Simulation summary

gas-phase addition Ta((CH3)3CN)(N(CH3)2)3 + SiH2Cl2 -> Ta(SiH2ClNC(CH3)3)(N(CH3)2)3Cl | ωB97X-D3(BJ) | Hirshfeld charge of the tantalum atom in the product 0.69 e | Hirshfeld charge of the silicon atom in the product 0.34 e